Task: estimate the HSE06 ΔSCF on r2SCAN+rVV10 geometries result for an N atom (bonded to 3 Si, and to Si of the surface) of intact adsorbed trisilylamine on bare Si(100), with buckled dimers (p(2×2)) (coverage 0.85 per nm²) (remark: not checked against measurements; at best metastable, as a reacted form is lower).
Answer: N 1s CLS relative to N coordinated to 3 Si in an isolated SiH3(NSi2H6) molecule 0.35 eV

Q: What does PBEsol ΔSCF on r2SCAN+rVV10 geometries give for an N atom (in a molecule with no bond to the surface; bonded to H and 2 C) of intact adsorbed imidazole on SiO2 (amorphous, 4.1 surface OH per nm²) (surface coverage 0.69 nm⁻²) (remark: not checked against measurements; one small patch, and a learned potential made the glass; the surface is metastable, as it has a lower form)?
A: The core-level N 1s binding-energy shift (relative to N bonded to H and 2 C in gaseous imidazole) is -0.32 eV.

Q: What does PBEsol ΔSCF on r2SCAN+rVV10 geometries give for an N atom (in C6H18HfN3; bonded to 2 C and Hf) of the adsorbed product of the step Hf(NMe2)4 → Hf(NMe2)3* + NMe2* on bare Mo(110) (coverage 0.89 per nm²) (remark: not checked against measurements; the product may have lower forms; the hole is probably overscreened in this small cell; a charge-transfer final state, so the main line may lie higher)?
A: The N 1s XPS chemical shift vs. N bonded to 2 C and Hf in tetrakis(dimethylamido)hafnium vapor with the work function of the adsorbate-free surface added is -0.06 eV.

Q: What does PBEsol ΔSCF on r2SCAN geometries give for V_{Si}–O_{N} in beta-Si3N4 (space group P6_3/m) (charge -3, on the N site with 3 Si at 1.73 Å, atom: N with 2 Si at 1.61 to 1.62 Å, 1.9 Å from the defect) (remark: such values missed their lab check)?
A: The nitrogen 1s core-electron binding energy minus its value at the same site in the defect-free lattice is -3.95 eV and the ΔEB(N 1s) relative to the perfect-crystal N site average is -3.86 eV.

Q: What does PBEsol ΔSCF on r2SCAN+rVV10 geometries give for an N atom (bonded to 2 H and N, and to W of the surface; one of 2 alike) of intact adsorbed N2H4 on adsorbate-free W (110) facet (surface coverage 0.88 nm⁻²) (remark: not checked against measurements)?
A: The ΔBE(N 1s) vs. N bonded to 2 H and N in N2H4(g) after adding Φ of the adsorbate-free surface is 0.15 eV.

Task: estimate the HSE06 ΔSCF on r2SCAN+rVV10 geometries result for an N atom (in C6H17N2OZr; bonded to 2 C and Zr) of the adsorbed product of the step O-Zr(NEtMe)3* + H2O → O-Zr(NEtMe)2(OH)* + HNEtMe (earlier: Zr(NEtMe)4 binds at O-H and loses NEtMe as HNEtMe) on InGaZnO4 (amorphous, 6.9 surface OH per nm²) (surface coverage 0.86 nm⁻²) (remark: not checked against measurements; one small patch, and a learned potential made the glass; the surface is metastable, as it has a lower form; the product may have lower forms).
Answer: N 1s core-level shift with respect to N bound to 2 C and Zr in gaseous Zr(NEtMe)4 -0.02 eV

Task: estimate the r2SCAN ΔSCF result for a Ge_{Al} center in 2H-AlN (charge -1, atom: N with 3 Al at 1.86 to 1.88 Å and 1 Ge at 2.02 Å, 2.0 Å from the defect) (remark: such values missed their lab check).
Answer: N 1s XPS chemical shift relative to the defect-free host -0.72 eV, initial-state N 1s binding-energy shift with respect to the pristine crystal -0.31 eV and screening contribution to the N 1s binding-energy shift with respect to the pristine crystal -0.41 eV

Task: estimate the PBEsol ΔSCF on r2SCAN geometries result for a vacancy of Ga next to interstitial H in wurtzite GaN (space group P63mc) (charge -2, atom: N with 3 Ga at 1.86 Å, 2.1 Å from the defect) (remark: such values missed their lab check).
Answer: N 1s XPS chemical shift relative to the defect-free host -2.03 eV

Q: What does PBEsol ΔSCF on r2SCAN+rVV10 geometries give for an N atom (in C4H10NSi; bonded to 2 C and Si, and to Ru of the surface) of reacted SiH3(NEt2) (split into C4H10NSi (on Ru) and 3 × H (on Ru)) on bare Ru(0001) (coverage 0.99 per nm²) (remark: not checked against measurements; other products may be lower)?
A: The core-level N 1s binding-energy shift (relative to N bonded to 2 C and Si in gaseous SiH3(NEt2), after adding the adsorbate-free surface's work function) is -0.25 eV.

Q: What does r2SCAN ΔSCF on r2SCAN+rVV10 geometries give for an N atom (bonded to H and 2 C, and to Al of the surface) of intact adsorbed HNMe2 on bare (0001) surface of α-Al2O3 (surface coverage 0.73 nm⁻²) (remark: not checked against measurements)?
A: The core-level N 1s binding-energy shift (relative to N bonded to H and 2 C in gaseous HNMe2) is 1.47 eV, the initial-state part of the N 1s shift (relative to N bonded to H and 2 C in gaseous HNMe2) is 2.56 eV and the final-state (screening) part of the N 1s shift (relative to N bonded to H and 2 C in gaseous HNMe2) is -1.09 eV.

Q: What does PBEsol ΔSCF on HSE06 geometries give for an N atom (bonded to 2 Si at 1.61 to 1.64 Å with an angle of 142°; 2.7 Å from the defect's centre; 3.5 Å into the amorphous Si3N4 from the interface at the Ga face (0001) of GaN) at an N vacancy (charge 0; spin moment 1 μB; 5.1 Å into the amorphous Si3N4 from the interface at the Ga face (0001) of GaN) in a stack of Si3N4/GaN system (polar GaN orientations) (remark: atoms' shifts narrowly missed their lab check; one small model of the interface; the mean of any spin-split line; includes a wider rearrangement of the stack; atoms move off their sites; includes this model's interface dipole)?
A: The N 1s core-level shift (CLS) from the mean binding energy inside the GaN in the absence of the defect is -1.79 eV.

Task: estimate the HSE06 ΔSCF on r2SCAN+rVV10 geometries result for an N atom (bonded to 3 Si, and to Hf of the surface) of intact adsorbed trisilylamine on hydroxylated monoclinic HfO2 (-111) facet with 2.3 terminal OH and 2.3 μ-OH groups per nm² (surface coverage 0.76 nm⁻²) (remark: not checked against measurements).
Answer: N 1s CLS relative to N coordinated to 3 Si in an isolated SiH3(NSi2H6) molecule -1.47 eV

Q: What does r2SCAN ΔSCF on r2SCAN+rVV10 geometries give for an N atom (in C3H10NSi; bonded to H and Si, and to 2 Zr of the surface) of reacted SiMe3(NHSiMe3) (split into C3H9Si (on O) and C3H10NSi (on Zr)) on ZrO2(-111) (monoclinic, clean surface) (surface coverage 0.75 nm⁻²) (remark: not checked against measurements; other products may be lower)?
A: The core-level N 1s binding-energy shift (relative to N bonded to H and 2 Si in gaseous SiMe3(NHSiMe3)) is -1.23 eV, the initial-state part of the N 1s shift (relative to N bonded to H and 2 Si in gaseous SiMe3(NHSiMe3)) is 0.60 eV and the final-state (screening) part of the N 1s shift (relative to N bonded to H and 2 Si in gaseous SiMe3(NHSiMe3)) is -1.83 eV.